Simulation summary

| formula | symmetry | system | functional | remark | energy of CH4's fragments side by side in r2SCAN [eV] |
|---|---|---|---|---|---|
| zincblende zinc monosulfide(110) surface | No. 216 | - | r²SCAN | on (110), nearest to S and Zn | 1.33 |
| Ta-Mo-Ir compound Ta2MoIr | No. 131 | (100) surface plane | r²SCAN | on the Ta side of (100), C next to Ta, H to Ir | -0.61 |